First-principles data

Calculations on CNSi2Ti4 in P-3m1, #164 with HSE06 yield a bulk modulus of 193 GPa.
Calculations on lead silver sulfide (PbAg2S2) in P-3m1, #164 with TASK yield a hole mass (harmonic mean over directions) of 0.921 m_e.
With HSE06, we obtain for strontium indium oxide (Sr3InO) in Pm-3m, #221 (biaxial ε_∥ = +2%, (001) plane) a lowest optical phonon at the zone centre (negative if imaginary) of 75.91 cm⁻¹.
With r2SCAN, we obtain for intermetallic LaScZn4 in P6/mmm, #191 a formation energy of -0.42 eV/atom.
With PBEsol, we obtain for AgCdCl2I in Cm, #8 a density of 4.837 g/cm³, a mean distance to the nearest neighbour of 2.621 Å, a lattice constant a of 18.36 Å, a lattice constant b of 4.045 Å, a lattice constant c of 8.011 Å and a β of the conventional cell of 105.2 °.
Calculations on LaSe2Cl2 in C2/m with rVV10 yield a formation energy of -1.63 eV/atom.
Calculations on Mg3N2Sb2Sr3 in Fmmm, #69 with PBEsol yield a volume of 21.8 Å³/atom.
With EAM (force field), we obtain for intermetallic Zr4NiPd in I422, #97 a volume of 19.7 Å³/atom.
Calculations on titanium germanide (Ti2Ge) in P4/nmm, #129 with PBEsol yield a formation energy of -0.66 eV/atom.
Calculations on HfS (hafnium monosulfide) in P63/mmc, #194 (at the lattice parameters of TiS) with SCAN+rVV10 yield a density of states within about 0.2 eV of the Fermi level of 0.360 states/eV per atom and a mean Fermi velocity of 4.997 10⁵ m/s.
Calculations on intermetallic Mg6Cu2AuBi3 in Immm, #71 with r2SCAN yield a density of 6.875 g/cm³, a mean distance to the nearest neighbour of 2.825 Å, a lattice constant a of 4.150 Å, a lattice constant b of 8.042 Å, a lattice constant c of 15.88 Å and a mean distance from the Mg site to its 8 nearest neighbours of 3.046 Å.
Calculations on H4Lu2S2Sr in I4/mmm, #139 (under uniaxial strain of -0.5% in the [100] direction) with HSE06 yield a lowest optical phonon at the zone centre (negative if imaginary) of 70.64 cm⁻¹.
With CHGNet 0.3.0 (machine-learned potential), we obtain for As5BGa4 in I-4m2, #119 (remark: without LO-TO splitting) a highest zone-center phonon of 495 cm-1.
With PBEsol, we obtain for vanadium silicide (V5Si) in Cmmm, #65 (pressurized to 4.5 GPa) (remark: without LO-TO splitting) a highest zone-center phonon of 408 cm-1.
Calculations on vanadium germanide (VGe) in P213, #198 with PBEsol yield an electron-phonon coupling constant λ of 0.290 and an electrons' mean free path at 300 K of 5.728 nm.
With r2SCAN, we obtain for sodium yttrium indium bromide (NaYIn2Br6) in R3, #146 (shear strain of +5.4% between the [0001] and [11-20] directions) (remark: without LO-TO splitting) a highest zone-center phonon of 196 cm-1.